Calculated properties

- zinc-blende aluminum antimonide: HSE VRH shear modulus G 32.75 GPa, Young's modulus (Voigt–Reuss–Hill average) 82.29 GPa, elastic tensor component C11 87.19 GPa, elastic tensor component C12 40.82 GPa, elastic tensor component C44 41.27 GPa, ν (Hill average) 0.256; vs lab value: shear modulus = 33 GPa (polycrystal, 298 K), Young's modulus = 79.4 GPa (zincblende, isotropic polycrystal average), C11 = 89.4 GPa (300 K), C12 = 43.41 GPa (zinc blende, 300 K), C44 = 41.55 GPa (sphalerite, 300 K, ultrasonic wave propagation), Poisson's ratio = 0.33 (zincblende)
- Ba2CuPd5O8 in P-4m2: MACE-MPA-0 (machine-learned potential) VRH shear modulus G 63.39 GPa, Young's modulus (Voigt–Reuss–Hill average) 164.2 GPa, max. Γ phonon freq. (computed cell) 467.3 cm⁻¹, mixing enthalpy with respect to Pm-3n BaCu3O4 and Pm-3n BaPd3O4 -3.813 meV per atom, ν (Hill average) 0.295, isotropic aggregate V_P 5.330 km/s
- LuHOS in P21/m: SevenNet-l3i5 (machine-learned potential) VRH shear modulus G 29.34 GPa, Young's modulus (Voigt–Reuss–Hill average) 76.89 GPa, ν (Hill average) 0.310, isotropic aggregate V_P 4.105 km/s, transverse sound velocity v_t of the polycrystalline aggregate 2.153 km/s, θ_D from the mean sound velocity 292.7 K
- PdCuSn in I4/mmm: PET-MAD-S 1.6 (machine-learned potential) VRH shear modulus G 34.63 GPa, Young's modulus (Voigt–Reuss–Hill average) 94.07 GPa, elastic tensor component C11 138.6 GPa, elastic tensor component C12 89.76 GPa, elastic tensor component C13 96.38 GPa, elastic tensor component C33 154.7 GPa
- Nb4WC2N3 in P3m1: PET-OMat-S (machine-learned potential) VRH shear modulus G 164.2 GPa, Young's modulus (Voigt–Reuss–Hill average) 416.2 GPa, elastic tensor component C11 513.4 GPa, elastic tensor component C12 176.1 GPa, elastic tensor component C13 168.4 GPa, elastic tensor component C33 643.3 GPa
- ScGa2F9 in P-3m1: r²SCAN VRH shear modulus G 54.60 GPa, Young's modulus (Voigt–Reuss–Hill average) 141.8 GPa, transverse sound velocity v_t of the polycrystalline aggregate 3.998 km/s, θ_D from the mean sound velocity 546.4 K
- Cs4MgP2 in R-3m: GGA-PBEsol VRH shear modulus G 5.53 GPa, Young's modulus (Voigt–Reuss–Hill average) 14.54 GPa, elastic tensor component C11 22.34 GPa, elastic tensor component C12 8.90 GPa, elastic tensor component C13 6.43 GPa, elastic tensor component C33 30.27 GPa
- Ba3SrAu4Sn2 in C2: PET-MAD-S 1.6 (machine-learned potential) VRH shear modulus G 16.70 GPa, Young's modulus (Voigt–Reuss–Hill average) 44.50 GPa, max. Γ phonon freq. (computed cell) 117.3 cm⁻¹, mixing enthalpy with respect to Immm Ba2Au2Sn and Immm Sr2Au2Sn 7.945 meV per atom, ν (Hill average) 0.333, isotropic aggregate V_P 2.793 km/s
- ordered Cd0.8Hg0.2Se0.2Te0.8 in I-4: SevenNet-l3i5 (machine-learned potential) VRH shear modulus G 12.28 GPa, Young's modulus (Voigt–Reuss–Hill average) 33.04 GPa, elastic tensor component C11 48.87 GPa, elastic tensor component C12 27.04 GPa, elastic tensor component C13 31.05 GPa, elastic tensor component C33 45.32 GPa
- RhAl3 in P63/mmc: PET-MAD-S 1.6 (machine-learned potential) VRH shear modulus G 56.61 GPa, Young's modulus (Voigt–Reuss–Hill average) 148.4 GPa, elastic tensor component C11 221.1 GPa, elastic tensor component C12 128.8 GPa, elastic tensor component C13 51.97 GPa, elastic tensor component C33 270.5 GPa
- ZnCuMo2O8 in P-1: MACE-MPA-0 (machine-learned potential) VRH shear modulus G 27.34 GPa, Young's modulus (Voigt–Reuss–Hill average) 70.72 GPa, max. Γ phonon freq. (computed cell) 809.7 cm⁻¹, ν (Hill average) 0.293, isotropic aggregate V_P 4.324 km/s, transverse sound velocity v_t of the polycrystalline aggregate 2.339 km/s
- HfRhPtIn in I-4m2: MACE-MPA-0 (machine-learned potential) VRH shear modulus G 54.31 GPa, Young's modulus (Voigt–Reuss–Hill average) 147.7 GPa, elastic tensor component C11 227.1 GPa, elastic tensor component C12 122.3 GPa, elastic tensor component C13 164.6 GPa, elastic tensor component C33 251.9 GPa
- WCoPt in Imm2: PET-OMat-S (machine-learned potential) VRH shear modulus G 107.0 GPa, Young's modulus (Voigt–Reuss–Hill average) 281.9 GPa, ν (Hill average) 0.317, isotropic aggregate V_P 4.801 km/s, transverse sound velocity v_t of the polycrystalline aggregate 2.483 km/s, θ_D from the mean sound velocity 343.7 K
- Hf3Sc3Mn2Ru4 in I4/mmm: MACE-MPA-0 (machine-learned potential) VRH shear modulus G 74.78 GPa, Young's modulus (Voigt–Reuss–Hill average) 184.3 GPa, max. Γ phonon freq. (computed cell) 262.6 cm⁻¹, mixing enthalpy with respect to P4/mmm Sc3MnRu2 and P4/mmm Hf3MnRu2 -3.603 meV per atom, ν (Hill average) 0.233, isotropic aggregate V_P 4.686 km/s
- InRhF6 in C2/m: rVV10 VRH shear modulus G 21.87 GPa, Young's modulus (Voigt–Reuss–Hill average) 57.04 GPa, ν (Hill average) 0.304
- Zr3S5Te in R3: PET-OMat-S+D3(BJ) (machine-learned potential) VRH shear modulus G 25.54 GPa, Young's modulus (Voigt–Reuss–Hill average) 61.44 GPa, elastic tensor component C11 117.2 GPa, elastic tensor component C12 21.17 GPa, elastic tensor component C13 9.43 GPa, elastic tensor component C33 39.85 GPa
- Co6Ga5Al in Cmmm: PET-OMat-S (machine-learned potential) VRH shear modulus G 63.88 GPa, Young's modulus (Voigt–Reuss–Hill average) 170.6 GPa, ν (Hill average) 0.335, isotropic aggregate V_P 5.513 km/s, transverse sound velocity v_t of the polycrystalline aggregate 2.745 km/s, θ_D from the mean sound velocity 401.6 K
- ordered Al1.5Ga0.5S2Se in Cm: PET-OMat-S (machine-learned potential) VRH shear modulus G 21.28 GPa, Young's modulus (Voigt–Reuss–Hill average) 50.71 GPa, max. Γ phonon freq. (computed cell) 472.5 cm⁻¹, mixing enthalpy with respect to I41md Ga2S2Se and I41md Al2S2Se 0.632 meV per atom, ν (Hill average) 0.192, isotropic aggregate V_P 4.411 km/s
- Sc2ZnN in Cmcm: PET-MAD-S 1.6 (machine-learned potential) VRH shear modulus G 69.05 GPa, Young's modulus (Voigt–Reuss–Hill average) 169.4 GPa, ν (Hill average) 0.226, isotropic aggregate V_P 6.459 km/s, transverse sound velocity v_t of the polycrystalline aggregate 3.842 km/s, θ_D from the mean sound velocity 513.2 K
- Be2SnSiAs4 in I-4: GGA-PBEsol VRH shear modulus G 48.64 GPa, Young's modulus (Voigt–Reuss–Hill average) 119.6 GPa, elastic tensor component C11 121.3 GPa, elastic tensor component C12 51.29 GPa, elastic tensor component C13 49.49 GPa, elastic tensor component C33 120.3 GPa
- ordered LaCu4Al0.5In0.5 in Immm: SevenNet-0 (machine-learned potential) VRH shear modulus G 27.62 GPa, Young's modulus (Voigt–Reuss–Hill average) 75.28 GPa, max. Γ phonon freq. (computed cell) 295.6 cm⁻¹, mixing enthalpy with respect to Cmmm LaCu4In and Cmmm LaCu4Al 0.618 meV per atom, ν (Hill average) 0.363, isotropic aggregate V_P 4.135 km/s
- MgPtZn in F-43m: SevenNet-l3i5 (machine-learned potential) VRH shear modulus G 11.32 GPa, Young's modulus (Voigt–Reuss–Hill average) 32.66 GPa, elastic tensor component C11 111.8 GPa, elastic tensor component C12 85.45 GPa, elastic tensor component C44 10.23 GPa, ν (Hill average) 0.442
- RuCo4Si5 in Cmmm: PET-OMat-S (machine-learned potential) VRH shear modulus G 50.22 GPa, Young's modulus (Voigt–Reuss–Hill average) 139.3 GPa, max. Γ phonon freq. (computed cell) 373.5 cm⁻¹, ν (Hill average) 0.387, isotropic aggregate V_P 6.209 km/s, transverse sound velocity v_t of the polycrystalline aggregate 2.670 km/s
- Mo2W3Al in Cm: SevenNet-0 (machine-learned potential) VRH shear modulus G 28.86 GPa, Young's modulus (Voigt–Reuss–Hill average) 83.37 GPa, max. Γ phonon freq. (computed cell) 286.3 cm⁻¹, mixing enthalpy with respect to C2/m Mo5Al and C2/m W5Al -16.12 meV per atom, ν (Hill average) 0.444, isotropic aggregate V_P 4.632 km/s